First-principles data

## chlorinated monoclinic HfO2(-111), with 2.3 terminal Cl and 6.9 bridging Cl per nm², recoil ejection of Cl from the surface, kick along the outward normal to the Cl atom, which has 1 Cl-Hf bond to the surface and is outermost, 1.31 nm² cell at 0 K
HSE06 on r2SCAN geometries results
remark: not checked against measurements
unrelaxed removal energy of neutral Cl (all atoms fixed): 5.23 eV

## Al₂O₃(0001) (α phase, clean surface), ordered monolayer of the carboxylic acid C13H26O2 (R-COOH → RCOO* + H*, R = dodecyl, H* on a surface anion), 5.11 molecules per nm², 1 per cell
BEEF-vdW on rev-vdW-DF2 geometries results
remark: not checked against measurements
energy change per molecule on reaction of the gas with the uncoated surface (negative if energy is released): -2.53 eV

## gas-phase dissociative electron attachment e⁻ + hfac → CF3CCHC(O)CF3 + O⁻, parent molecule: the neutral radical of the hexafluoroacetylacetonato ligand
B2GP-PLYP-D3(BJ)//ωB97X-D3(BJ) results
remark: not checked against measurements
minimum energy thermochemically required for the reaction at 0 K: 3.83 eV

## Ta(NMe2)5 adsorbed on bare Ru(0001), coverage 0.99 per nm², reacted: split into TaC8H24N4 (on Ru) and C2H6N (on Ru), 1 Ta-N bond opened
vdW-DF2 results
remark: the same calculation in r2SCAN+rVV10 missed its lab check; other products may be lower
reactive chemisorption energy, gas-phase reference (negative = exothermic): -0.80 eV

## O in place of one Rh atom in the top plane of the Rh(100) surface, O relaxes off the site
rev-vdW-DF2 results
O z-coordinate relative to the top atoms of the clean slab (positive towards vacuum): 0.96 Å
shift of O from its lattice site: 2.31 Å
shortest O–Rh distance: 1.99 Å
Bader net atomic charge Q(O): -0.77 e
maximum host-atom displacement: 0.12 Å

## gas-phase dissociative electron attachment e⁻ + HfCp(NH2)3 → Hf(NH2)3⁻ + Cp
ωB97M-V//ωB97X-D3(BJ) results
remark: not checked against measurements
minimum energy thermochemically required for the reaction at 0 K: 4.20 eV

## (benzene)(1,3-cyclohexadiene)ruthenium adsorbed on α-cristobalite SiO2(101) with 4.9 single silanols per nm², coverage 0.61 per nm², intact
r2SCAN+rVV10 results
E_def(surface): 0.18 eV
E_def(adsorbate): 0.04 eV
interaction term of the adsorption energy, with adsorbate and surface in their deformed geometries: -1.06 eV
non-local van der Waals contribution to the adsorption energy: -0.47 eV

## gas-phase reaction Si(NiPr2)(OMe)3 → Si(NHiPr)(OMe)3 + propene
CCSD(T)//PBE0-D3(BJ) results
remark: not checked against measurements
enthalpy of activation, ΔH‡, at T = 298 K for one step: 291.0 kJ/mol

## a free-standing (111) film of 3 cation layers cut from monoclinic (P21/c) Hf0.5Zr0.5O2, Hf and Zr in alternate planes, in-plane lattice relaxed, with areas as cut, bare
r2SCAN+rVV10 results
remark: not checked against measurements
γ_surf (mean of both faces): 1.51 J/m^2
energy difference E − Em (m: bulk monoclinic P21/c phase): 771.9 meV per cation
absolute difference in E_vac between the top and bottom surfaces: 0.00 eV

## polar orthorhombic (Pca21) HfO2 with Zr on 50% of the cation sites, stress-free, one quasi-random Hf16Zr16O64 cell
DFT (LDA) results
unit-cell edge length a: 5.198 Å
lattice constant b: 4.997 Å
cell parameter c: 5.014 Å

## on Ni(111), the step Ni(CH₃N(CH₃)CH₂C(CH₃)O)(a) → Ni(a) + CH₃N(CH₃)CH₂C(CH₃)O(a)
optB88-vdW//rev-vdW-DF2 results
remark: this method puts whole depositions too far uphill
ΔrE for separately adsorbed species: 0.40 eV

## unstrained Si₀.₂₅Ge₀.₇₅(001) with an overlayer of SiO₂, Si atom (bonded to 4 O at 1.59 to 1.61 Å; 5.8 Å into the amorphous SiO2 from the interface) in a stack
DFT-HSE06 results
remark: one small model of the interface; the alloy is an ordered stand-in
q_IAO(Si) in the ground state: 1.85 e

## Hf-substituted wurtzite ZnO (cation-site fraction 2.08%) with compensating cation vacancies (cation-site fraction 2.08%), stress-free, one quasi-random Zn46HfO48 cell
DFT-HSE06 results
remark: not checked against measurements
ε⊥(0) relative to c at fixed strain: 8.28
c-axis static dielectric constant, strain-clamped: 9.79

## the aqueous reaction H2SO4 + Ga(OH)2(OGa(OH)2(H2O))(H2O) → S(O)2(OH)(OGa(OH)2(H2O)) + Ga(OH)3(H2O), undissociated molecules at 1 mol/L in pure water, no explicit solvent
r2SCAN-D4/SMD//B3LYP-D4 results
remark: checked against only a few measurements
free-energy change ΔG from reactants to products at 25 °C: -10.9 kJ/mol

## amorphous Si₃N₄ with 4.3×10¹⁴ cm⁻² NH₂ and 4.3×10¹⁴ cm⁻² NH, reaction N-H* + SiMe3Cl → N-SiMe3* + HCl (SiMe3Cl = chlorotrimethylsilane), 1.16 nm² cell, gas at 10 Pa
transition-state theory on ωB97M-V//r2SCAN+rVV10 results
remark: r2SCAN+rVV10 missed its lab check on sticking probabilities; its edge-sharing tetrahedra may be unusually reactive; one patch of a glass that a learned potential made; the adsorbed by-product has given its proton to another atom; the slab has a lower form
log10 of the net turnover frequency in s⁻¹ at 150 °C, neglecting competing reactions: -8.0
log10 of the net turnover frequency in s⁻¹ at 250 °C, neglecting competing reactions: -6.8
log10 of the net turnover frequency in s⁻¹ at 350 °C, neglecting competing reactions: -6.0
log10 of the net turnover frequency in s⁻¹ at 450 °C, neglecting competing reactions: -5.3

## gas-phase ion-pair formation e⁻ + GaCl2(NEt2) → GaCl2⁻ + NEt2⁺ (rearranged) + e⁻
PBE0-D3(BJ)//ωB97X-D3(BJ) results
remark: not checked against measurements
minimum energy thermochemically required for the reaction at 0 K: 5.17 eV

## isolated neutral Lu–Tl atom pair, lowest electronic state found
scalar-relativistic r2SCAN results
highest occupied molecular orbital energy at a separation of 0.45 Å: -3.66 eV
highest occupied molecular orbital energy at a separation of 0.5 Å: -3.61 eV
highest occupied molecular orbital energy at a separation of 0.6 Å: -3.48 eV
highest occupied molecular orbital energy at a separation of 0.7 Å: -4.47 eV
highest occupied molecular orbital energy at a separation of 0.8 Å: -4.15 eV
highest occupied molecular orbital energy at a separation of 0.9 Å: -4.09 eV

## amorphous InGaZnO₄ cooled from the melt at 270 K/ps, Ga atom (bonded to 4 O; 3.73 Å from the defect) at an O vacancy holding two H (charge +2; as one H on metal and a hydroxyl; the missing O was bonded to 2 In and 2 Ga; nearest metals Ga at 1.8 Å, In at 2.0 Å, Ga at 2.4 Å, In at 2.6 Å and In at 3.7 Å)
DFT-r2SCAN results
remark: not checked against measurements; a learned potential made the glass; without the cell's charged background, about 0.2 eV higher per unit of positive charge; with the core hole its sign may differ
Ga 1s binding energy shift in the initial-state approximation, relative to the Ga mean in the pristine film: 0.28 eV
change in the atom's initial-state Ga 1s binding energy on introducing the defect: 0.12 eV

## reaction Cu(acac)2(g) + 8 Al(CH3)2Cl(g) → CuAl2(s) + 2 Al(acac)(CH3)2(g) + 4 Al(CH3)Cl2(g) + 8 CH3(g), acac: acetylacetonate
ωB97M(2) with measured sublimation enthalpies and rev-vdW-DF2's formation energy of the solid results
remark: the same calculation in ωB97M-V missed its lab check
heat of reaction at 298 K (ΔH): 9.10 eV

## gas-phase reaction CoCp(CO)2 + C6H5OH → Co(OC6H5)(CO)2 + CpH, second reactant: a molecular model of a phenolic hydroxyl; surface modeled: an oxidised carbon mask, or a resist
ωB97X-D3(BJ) results
interatomic distance R(H-C) of the newly created bond in the second product: 1.11 Å
H–C Mayer bond order in the second product (new bond): 0.92

## an isolated pair of neutral Tc and Os atoms, lowest electronic state found, head-on collision, by centre-of-mass energy
scalar-relativistic r2SCAN results
remark: not checked against measurements
distance of closest approach at 300 eV: 0.948 Å
distance of closest approach at 1000 eV: 0.722 Å
distance of closest approach at 3000 eV: 0.530 Å

## wurtzite GaN (No. 186), hydrogen–germanium defect pair (Hᵢ–Ge_Ga), net spin 1 μB at charge +1 and 0 μB at charge 0, in a metastable form at charge 0
DD-r2SCAN results
remark: one charge is never the lowest (negative U); the pair isn't bound at some charges; such values missed their lab check
vertical emission energy for radiative electron capture at charge state +1: 0.09 eV
vertical optical ionization energy, electron to the conduction band, initial charge state 0: 1.80 eV
vertical emission energy for radiative capture of a hole by the defect in charge state 0: 1.89 eV
vertical absorption energy for exciting a valence band electron to the defect at charge +1: 3.61 eV

## ZnCl₂ + HCOOH → Zn(HCOO)Cl + HCl (gas-phase protonolysis)
ωB97X-D3(BJ) results
entropy of activation at 298 K and 1 bar (singlet pathway, from separated reactants): -141.1 J/(mol K)
zero-point energy correction to the activation enthalpy from separated reactants (singlet pathway): -7.2 kJ/mol

## cyclo[CH2CH2CH2CH2CH2CH2CHCH] adsorbed on Pt(111)
r2SCAN+rVV10//rev-vdW-DF2 results
remark: the same calculation in rev-vdW-DF2 missed its lab check on binding energies
Gibbs free energy change on adsorption (harmonic) at 200 °C and 10 Pa: -0.76 eV
Gibbs free energy change on adsorption (harmonic) at 300 °C and 10 Pa: -0.48 eV
Gibbs free energy change on adsorption (harmonic) at 400 °C and 10 Pa: -0.19 eV